Calculated properties

single Ru adatom on Cu(100) with 0.25 ML Sn substituted into the top layer / r2SCAN+rVV10 (remark: a lower site may have been missed; the adatom is metastable, as it's lower once it enters or rearranges the surface; the adatom is partly embedded, or the surface buckles under it; the added element's arrangement is assumed) / nearest-neighbor Cu distance at the lowest-energy site 2.40 Å / vertical distance above the outermost atom of the clean surface, at the minimum-energy site 1.15 Å / net atomic charge from Bader analysis at the most stable site -0.07 e / size of the adatom's Hirshfeld spin moment at its lowest-energy binding site 2.05 μ_B